Crystal & Symmetry & Functional & Remark & Formation energy from the elements [eV per atom] \\
\hline
sodium chromium telluride (NaCrTe2) & R-3m, No. 166 & DFT (LDA) & doubtful: it includes the strain energy of another functional's geometry & -0.14 \\
Pt2Cu4Al intermetallic & R3m, No. 160 & DFT (r2SCAN) & - & -0.14 \\
C7H4Br2Se & P2_1/m, No. 11 & rVV10 & - & 0.08 \\
BaZnSb2 & I4/mmm & DFT (PBEsol) & - & -0.63 \\
ZnPb3Se3Te & Pm, No. 6 & DFT (PBEsol) & - & -0.36 \\
SrLaAgSe3 & C2/m & PET-OMAD-S (machine-learned potential) & - & -1.48 \\
ordered In0.8Al0.2Sb & R-3m, No. 166 & PET-MAD-S 1.6 (machine-learned potential) & - & -0.03 \\
gold aluminum gallium oxide (Au2AlGaO4) & R-3m, No. 166 & DFT (LDA) & - & -1.86 \\
lead aluminum zirconium oxide (PbAl2ZrO6) & R32, No. 155 & DFT (r2SCAN) & - & -2.79 \\
NiCuAl4 intermetallic & C2/m, No. 12 & DFT (PBEsol) & - & -0.21 \\
silver gold chloride (AgAuCl4) & C2/m, No. 12 & PET-MAD-S 1.6+D3(BJ) (machine-learned potential) & - & -0.51 \\
ordered PbSi0.25Ge0.75 & R3m, No. 160 & DFT (r2SCAN) & - & 0.31 \\
NbCo intermetallic & Pnma, No. 62 & DFT (r2SCAN) & - & 0.04 \\
magnesium gallium bismuth oxide (Mg2GaBiO6) & R3, No. 146 & DFT (PBEsol) & - & -1.95 \\
Ti2CoSb & P21/m & DFT (r2SCAN) & - & -0.39 \\
TiVMoGa4 intermetallic & I-4m2, No. 119 & hybrid DFT (HSE06) & - & -0.31 \\
gallium gold telluride (GaAuTe2) & R-3m, No. 166 & DFT (PBEsol) & - & -0.13 \\
copper mercury gallium sulfide (CuHg2GaS4) & I-42m, No. 121 & PET-MAD-S 1.6 (machine-learned potential) & - & -0.47 \\
nickel thallium selenide (NiTlSe) & C2/m, No. 12 & DFT (PBEsol) & - & -0.20 \\
K4Sn4As2BiSb & I4mm, No. 107 & DFT (PBEsol) & - & -0.23 \\
SiSeS & P2/m & DFT (r2SCAN) & - & -0.24 \\
ordered In2.5Ga0.5Te4 & I-4, No. 82 & DFT (PBEsol) & - & -0.21 \\
CuCoAl2 intermetallic & P4/mmm, No. 123 & DFT (PBEsol) & - & -0.41 \\
platinum tantalum niobium telluride (PtTaNbTe6) & Cm, No. 8 & rVV10 & - & -0.30 \\
InHg2AgSe2S2 & Cm, No. 8 & DFT (PBEsol) & - & -0.29 \\
ε1-Cu3Ge & Pmmn, No. 59 & mBEEF & - & -0.05 \\
lutetium manganese iridium arsenide (Lu2MnIr4As3) & P-4m2, No. 115 & DFT (PBEsol) & not the ground state & -0.60 \\
C5H13Cl3N2Zn & P2_1, No. 4 & SevenNet-0+D3(BJ) (machine-learned potential) & - & -0.47 \\
aluminum niobium oxide (AlNbO4) & Cmcm, No. 63 & hybrid DFT (HSE06) & - & -2.85 \\
NaYGe2S4 & P2/m, No. 10 & LAK & doubtful: it includes the strain energy of another functional's geometry & -1.05 \\
cesium barium hydride (CsBaH3) & Pm-3m, No. 221 & LAK & - & -0.43 \\
Ni5S5O3 & Cm, No. 8 & DFT (r2SCAN) & - & -0.49 \\